DFT results

Task: estimate the r2SCANh result for ZnGaPS (R3m) (remark: without LO-TO splitting).
Answer: top zone-centre optical mode 385 1/cm

Q: What does r2SCAN+rVV10 give for CrO5P (P4/n) (remark: without LO-TO splitting)?
A: The top zone-centre optical mode is 1142 1/cm.

Task: estimate the r2SCAN meta-GGA result for SrP (P-62m) (remark: without LO-TO splitting).
Answer: top zone-centre optical mode 425 1/cm

Q: What does HSEsol give for CsErS4Si (P212121) (remark: without LO-TO splitting)?
A: The top zone-centre optical mode is 582 1/cm.